{"compound": "clean Ir(111)", "system": "Al atom (in C3H9AlN; bonded to N, and to 3 Ir of the surface) of reacted AlH3(NMe3) (split into C3H9AlN (on Ir) and 3 × H (on Ir)), θ = 0.98 nm⁻²", "method": "r2SCAN on r2SCAN+rVV10 geometries", "remark": "other products may be lower", "Al Bader charge (ground state) [e]": 2.23, "Bader charge on Al in the core-hole state, including the charge of the hole [e]": 1.67, "extra electrons in the adsorbate's Bader volumes with the core hole relative to the ground state (overestimate of charge transfer)": 1.49}
{"compound": "indium phosphide InP", "space_group": "F-43m, cubic", "system": "Al solute atom at an In lattice site, coherent TB on (111),, rotational twin, defect charge q = 0", "method": "r2SCAN (VASP)", "Bader charge of Al at the site nearest the fault plane [e]": 2.1, "d_min(Al–P) at the site closest to the fault plane [Å]": 2.405, "off-site shift Δr(Al) at the site closest to the fault [Å]": 0.00, "Q_Bader(Al), far from the fault [e]": 2.1, "distance from Al to its nearest P neighbor in the bulk-like region far from the fault [Å]": 2.404, "off-site shift Δr(Al) at a site remote from the fault [Å]": 0.00}
{"compound": "bixbyite In2O3", "space_group": "Ia-3", "system": "Al on In's site next to interstitial H, charge +1, on the In site with 6 O at 2.18 Å, atom: Al with 6 O at 1.90 to 2.05 Å, part of the defect", "method": "DFT-r2SCAN", "net Bader charge on Al in the ground state [e]": 2.52}
{"compound": "β-Si3N4 (0001) facet functionalized with NH2 at 6.0/nm² and NH at 6.0/nm²", "system": "Al atom (in C4H10Al; bonded to 2 C, and to 3 N of the surface) of the adsorbed product of the step N-H* + AlEt3 → N-AlEt2* + C2H6, θ = 0.67 nm⁻²", "method": "r2SCAN on r2SCAN+rVV10 geometries", "remark": "the product may have lower forms", "Al Bader charge (ground state) [e]": 2.34, "Bader charge on Al in the core-hole state, including the charge of the hole [e]": 2.40, "extra electrons in the adsorbate's Bader volumes with the core hole relative to the ground state (overestimate of charge transfer)": 0.42}
{"compound": "low-cristobalite SiO2 (101) facet terminated by single silanols at 4.9/nm²", "system": "Al atom (in C2H5Al; bonded to 2 C, and to 2 O of the surface) of the adsorbed product of the step O-AlMe2* + H → O-AlMe(CH2)* + H2 (earlier: AlMe3 monomer binds at O-H and loses Me as CH4), θ = 0.61 nm⁻²", "method": "r2SCAN on r2SCAN+rVV10 geometries", "remark": "the product may have lower forms", "Al Bader charge (ground state) [e]": 2.38, "Bader charge on Al in the core-hole state, including the charge of the hole [e]": 2.62, "extra electrons in the adsorbate's Bader volumes with the core hole relative to the ground state (overestimate of charge transfer)": 0.24}
{"compound": "clean (0001)-oriented α-Al2O3 surface", "system": "surface Al atom (bonded to 3 O, and to N of the adsorbate; 0.3 Å above the adsorbate-free surface's top heavy atom) beside intact adsorbed pyridine, θ = 0.73 nm⁻²", "method": "r2SCAN on r2SCAN+rVV10 geometries", "Al Bader charge (ground state) [e]": 2.47, "Bader charge on Al in the core-hole state, including the charge of the hole [e]": 2.95}
{"compound": "Ru", "space_group": "P63/mmc, hexagonal", "system": "Al solute atom at an Ru lattice site, coherent TB on (10-12),", "method": "DFT-r2SCAN", "q_Bader(Al), tighter site in the fault plane [e]": 2.12, "Al nearest-neighbour distance at the tighter fault-plane site [Å]": 2.536, "Q_Bader(Al), far from the fault [e]": 2.04, "shortest interatomic distance to Al at a site far from the fault [Å]": 2.661, "V_rel (far from the fault) [Å³]": 0.6}
{"compound": "lone aluminum (Al) atom on free-standing pristine graphene, lattice stretched 4% in both in-plane directions", "system": "adsorbed state, relaxed", "method": "r2SCAN+rVV10", "QB(Al) [e]": 0.83, "d_min(Al–C) [Å]": 2.57}